DFT results

[DFT (r2SCAN)] CuAl2 [#140], Re at the Al position (Re_Al): relaxation volume (192-site supercell) = -4.8 Å³, distance from the defect atom to the nearest Al atom = 2.50 Å, displacement of the Re defect atom from the center of its site = 0.32 Å, Bader charge of the Re defect atom = -1.85 e
[LAK on r2SCAN geometries] amorphous oxide with a metal composition of In:Ga:Zn = 5:1:6, Zn atom (bonded to 4 O; 3.92 Å from the defect) at an O vacancy (charge +2; the missing O was bonded to 4 In; nearest metals In at 1.8 Å, In at 2.2 Å, In at 2.2 Å, In at 2.8 Å and In at 3.6 Å) (remark: such values missed their lab check; a learned potential made the glass; includes a lasting rearrangement of the glass): quadrupole coupling C_Q of ⁶⁷Zn = -24.5 MHz
[DFT (r2SCAN)] O-site vacancy in amorphous quaternary In–Ga–Zn–O, In:Ga:Zn = 2:1:3, mean over O sites whose first shell is 2 In + 1 Zn (remark: a learned potential made the glass; not checked against measurements): energy relative to the average O site (charge +2) = -0.08 eV
[optB88-vdW on rev-vdW-DF2 geometries] clean Ta(110), ordered monolayer of the phosphonic acid C12H27O3P (R-PO(OH)2 → RPO3H* + ½ H2, R = dodecyl), surface density 4.35 molecules per nm², 1 in each cell (remark: not checked against measurements): reaction energy per molecule (from the uncoated surface and the gas, negative if favourable) = -4.53 eV
[r2SCAN+rVV10] SiH4/hydroxylated m-ZrO2(001), bridging OH density 7.5 nm⁻², undissociated, 0.93 molecules/nm²: net Bader charge on the adsorbate = 0.01 e, vacuum level shift on adsorption = -0.08 eV
[TASK] 10:1:1 amorphous In-Ga-Zn oxide (In:Ga:Zn atomic ratio) (remark: a learned potential made the glass; not checked against measurements): mean electron effective mass = 0.251 m_e
[harmonic transition-state theory on r2SCAN+rVV10//rev-vdW-DF2] the reaction SiCl* + H* → HCl* + Si* on Ru(0001) (remark: the same calculation in rev-vdW-DF2 missed its lab check on barriers; probably too high; only an estimate, as no saddle converged): log10 of the forward rate constant in s⁻¹ (200 °C, per site at unit coverages) = -9.2, log10 of the forward rate constant in s⁻¹ (300 °C, per site at unit coverages) = -4.9, log10 of the forward rate constant in s⁻¹ (400 °C, per site at unit coverages) = -1.9, log10 of the backward rate constant in s⁻¹ (300 °C, per site at unit coverages) = 9.6
[ωB97X-D3(BJ)] gaseous GeHCl⁻, doublet, anion of: chlorogermylene: harmonic wavenumber (mode 1 of 3 in ascending order) = 290 cm-1, harmonic wavenumber (mode 2 of 3 in ascending order) = 668 cm-1, harmonic wavenumber (mode 3 of 3 in ascending order) = 1793 cm-1
[DFT (LDA)] perovskite phase of PrAlO3, stress-free R-3c crystal, a ≤ b ≤ c along the pseudocubic cell edges (remark: this method missed its lab check): lattice constant a = 3.732 Å, lattice constant b = 3.732 Å, lattice constant c = 3.732 Å, volume per formula unit = 51.97 Å³
[B2GP-PLYP-D3(BJ)//ωB97X-D3(BJ)] gas-phase dissociation MeCH=NH → CH3CNH + H, parent molecule: ethanimine (remark: not checked against measurements): bond dissociation energy at 0 K = 3.95 eV
[transition-state theory on rev-vdW-DF2//r2SCAN+rVV10] clean Si(001)-2×1 at an in-plane strain of +3.0%, reaction GeH4(g) → GeH3* + H* (dissociative adsorption) at the two atoms of one dimer (bare Si and bare Si), slab model with a 2.51 nm² lateral cell (remark: r2SCAN+rVV10 missed its lab check on barriers): log10 of the rate constant of crossing the barrier in s⁻¹ (from the adsorbed state, 800 °C) = 10.8, log10 of the rate constant of crossing the barrier in s⁻¹ (from the adsorbed state, 1000 °C) = 11.0
[ωB97M-V//ωB97X-D3(BJ)] bond cleavage in isolated CH3CO⁻ giving CO + CH3⁻, parent molecule: acetyl radical (remark: not checked against measurements): dissociation energy at 0 K = 0.79 eV